Simulation summary

According to HSE06, CsPbCl5 (Immm, no. 71) has a calculated least direct gap of 2.31 eV, a calculated band gap with spin-orbit coupling of 2.24 eV and a calculated least direct gap with spin-orbit coupling of 2.34 eV.
At the r²SCAN level, Sr2MgNi3Sn4 (P-4m2) (remark: metallic, and in good metals electrons carry most of the heat) shows a bulk over shear modulus of 2.15, a longitudinal sound speed of 4.21 km/s, a transverse sound speed of 2.26 km/s, a mean sound speed of 2.52 km/s, a Debye temperature of 267 K and a minimum lattice thermal conductivity of 0.62 W/(m K).
According to r²SCAN, calcium orthotellurate (P2_1/c, no. 14) has a mean Bader basin volume (Ca) of 11.7 Å³, a mean Bader basin volume (Te) of 8.3 Å³ and a mean Bader basin volume (O) of 14.4 Å³.
According to r²SCAN, Sc2ZrAl6 (P6/mmm, no. 191) has a reflectance (450 nm) of 49 %, a reflectance (550 nm) of 47 %, a reflectance (633 nm) of 48 % and a reflectance (650 nm) of 49 %.
At the r²SCAN level, Hf3Zr2Al (Cmmm) shows a states at Fermi level with spin-orbit coupling of 0.96 per eV per atom and a cohesive energy with spin-orbit coupling of 5.61 eV/atom.
At the r²SCAN level, SrLaRh2Al4 (Amm2, no. 38) shows a volume of 21.2 Å³/atom.
At the r2SCAN+U level, manganese carbonate (P2/c, no. 13) shows a calculated least direct gap of 4.30 eV.
At the r²SCAN level, Sc4Ni2Ru (R-3m, no. 166) shows an absorption of a small sphere in water (400 to 700 nm) of 17 μm²/μm³ and an absorption of a small sphere in water (700 to 1350 nm) of 6.3 μm²/μm³.
According to r²SCAN, Ti2Ir3Zn2 (C2/m, no. 12) has a plasma frequency of 3.65 eV, a rms Fermi velocity of 4.07 ×10⁵ m/s, a resistivity times mean free path of 17.0 ×10⁻¹⁶ Ω m², a lowest plasma frequency of 3.42 eV, a highest plasma frequency of 3.83 eV and a resistivity times mean free path along best axis of 15.3 ×10⁻¹⁶ Ω m².
At the r2SCAN+U level, ZnMn2O4 (Cm) shows an elastic constant (C11) of 263 GPa, an elastic constant (C12) of 138 GPa, an elastic constant (C13) of 111 GPa, an elastic constant (C22) of 258 GPa, an elastic constant (C23) of 121 GPa and an elastic constant (C33) of 280 GPa.
According to r²SCAN, HfTaW14 (Cmmm, no. 65) has a nearest neighbours (W–W) of 2.71 Å, a nearest neighbours (Hf–W) of 2.76 Å and a nearest neighbours (Ta–W) of 2.76 Å.
At the r²SCAN level, ScNi5B2 (Immm, no. 71) shows a formation energy of -0.44 eV/atom.